Calculated properties

Compound & Symmetry & Case & Functional & Result \\
\hline
MoAs$_2$ (molybdenum diarsenide) & C2/m, #12 & biaxial ε$_∥$ = +1.6%, (001) plane & PET-MAD-S 1.6 (machine-learned potential) & strain energy per atom 6.718 meV atom⁻¹; mean biaxial stress (tension positive) 3.747 GPa \\
Na4AuIBrCl & P2/m & +1.6% uniaxial strain along [001], other dimensions held & DFT-PBEsol & computed minimum direct energy gap 2.345 eV \\